Compound; Symmetry; Theory; Result
tetragonal TiTe4; P4/mcc; PBEsol + spin-orbit coupling; "a-axis plasma energy 1.9 eV; plasma frequency ω_p along c 1.8 eV"
C14 YMg2; P63/mmc; r2SCAN; "ħω_p 3.3 eV; rms Fermi velocity √⟨v_F²⟩ 0.35 ×10⁶ m/s; total density of states at E_F (spin up + spin down) 0.87 per eV per atom; electron-phonon coupling parameter λ_ep 0.36; transport EPC parameter 0.37; λ_tr-weighted median phonon energy 12 meV"
hexagonal Bi2CuZr6; P-62m; r2SCAN; "ħω_p 2.8 eV; rms Fermi velocity √⟨v_F²⟩ 0.30 ×10⁶ m/s; total density of states at E_F (spin up + spin down) 0.76 per eV per atom; electron-phonon coupling parameter λ_ep 0.36; transport EPC parameter 0.41; λ_tr-weighted median phonon energy 16 meV"
rhombohedral Tm3Sr4LiSe8; R-3m; r2SCAN; "ħω_p 3.3 eV; rms Fermi velocity √⟨v_F²⟩ 0.69 ×10⁶ m/s; total density of states at E_F (spin up + spin down) 0.23 per eV per atom; electron-phonon coupling parameter λ_ep 0.22; transport EPC parameter 0.28; λ_tr-weighted median phonon energy 14 meV"